Simulation summary

- ZrO₂:Ga (6.25 cat%) in the monoclinic P21/c phase with compensating V_O on 1.56% of sites, lattice-matched to the polar phase's (001) plane under -1% biaxial strain, own minimum-energy orientation, cation disorder from a single Zr₃₀Ga₂O₆₃ SQS: LDA (remark: not checked against measurements) energy difference from the polar Pca2_1 film, E − E_film(Pca2_1) -22.0 meV per formula unit
- polar orthorhombic (Pca21) HfO2 with La on 6.25% of the cation sites and compensating vacancies on 1.56% of the O sites, clamped to the polar phase's (111) plane at -1% biaxial strain, in its own lowest orientation, one quasi-random Hf30La2O63 cell: LDA (remark: not checked against measurements) energy difference from the polar Pca2_1 film, E − E_film(Pca2_1) 0.0 meV per formula unit
- tetragonal (P42/nmc) HfO₂ doped with 6.25 at.% Ti (cation basis), lattice-matched to the polar phase's (001) plane under 0% biaxial strain, own minimum-energy orientation, cation disorder from a single Hf₃₀Ti₂O₆₄ SQS: r²SCAN (remark: the same calculation in r2SCAN+rVV10 missed its lab check; the tetragonal cell is distorted, and is tetragonal only on average) energy difference from the polar Pca2_1 film, E − E_film(Pca2_1) 53.5 meV per formula unit
- Gd-doped, O-deficient tetragonal HfO₂ (P42/nmc) with Gd on 6.25% of cation sites and compensating vacancies on 1.56% of O sites, lattice-matched to the polar phase's (111) plane under -1% biaxial strain, own minimum-energy orientation, cation disorder from a single Hf₃₀Gd₂O₆₃ SQS: HSE06 on r2SCAN+rVV10 geometries (remark: the same calculation in r2SCAN+rVV10 missed its lab check; the tetragonal cell is distorted, and is tetragonal only on average) energy difference from the polar Pca2_1 film, E − E_film(Pca2_1) 22.5 meV per formula unit
- polar Pca2₁ phase of HfO₂ with 12.5 cat.% Gd and compensating vacancies on 3.12% of O sites, lattice-matched to the polar phase's (001) plane under 0% biaxial strain, own minimum-energy orientation, cation disorder from a single Hf₂₈Gd₄O₆₂ SQS: r²SCAN (remark: not checked against measurements) energy difference from the polar Pca2_1 film, E − E_film(Pca2_1) 0.0 meV per formula unit
- monoclinic ZrO₂ (P21/c) with uncompensated O vacancies on 3.12% of O sites, clamping: polar-phase (111) plane at +2% biaxial strain, orientation: lowest in energy for this phase, cell: Zr₃₂O₆₂: LDA (remark: not checked against measurements) energy difference from the polar Pca2_1 film, E − E_film(Pca2_1) -9.8 meV per formula unit